DFT results

DFT-PBEsol run on PtNiSi2 in Pmn21, (100) surface, 3.5 Å film finished: electronic density of states near the Fermi level (within about 0.2 eV) = 0.665 states/eV per atom
DFT (LDA) run on CuSr2O2Br2 in I4/mmm, (100) face, 4.0 Å slab finished: electronic density of states near the Fermi level (within about 0.2 eV) = 0.194 states/eV per atom
PW91 run on CsCl-type RuSc, (110) face, 9.1 Å slab finished: electronic density of states near the Fermi level (within about 0.2 eV) = 0.997 states/eV per atom
DFT-PBE run on Ru2HfSrGe2 in Pmn21, (100) face, 8.8 Å slab finished: electronic density of states near the Fermi level (within about 0.2 eV) = 0.630 states/eV per atom